Computed values

compound, space group, case, theory, E_ads(O) from an ML potential on its own relaxed geometry without DFT relaxation [eV]
LaPd₄Si₂, P4₂/mnm, "(001) surface, slab: large", "learned potential, on a structure that it relaxed and DFT didn't", -1.86
MnNi₄Zn₃, R3̄m, "(112̄0) surface, slab: large", "learned potential, on a structure that it relaxed and DFT didn't", -0.06